Calculated properties

We ran DFT-r2SCAN on MgIr<sub>4</sub>Ga<sub>3</sub> intermetallic (space group R-3m, rhombohedral) and found that its DOS(E<sub>F</sub>) (with SOC) is 0.15 per eV per atom. When Nb<sub>2</sub>Pd<sub>9</sub>Au intermetallic (space group P4/mmm, tetragonal) is calculated with DFT-r2SCAN, the DOS(E<sub>F</sub>) (with SOC) is 0.26 per eV per atom. We ran r²SCAN+rVV10 on Y4IrSe2 (space group Cmcm) and found that its DOS(E<sub>F</sub>) (with SOC) is 0.55 per eV per atom. When the francium mercury fluoride Fr<sub>2</sub>Hg<sub>2</sub>F<sub>7</sub> (space group C2/m, monoclinic) is calculated with DFT-r2SCAN, the DOS(E<sub>F</sub>) (with SOC) is 0.28 per eV per atom.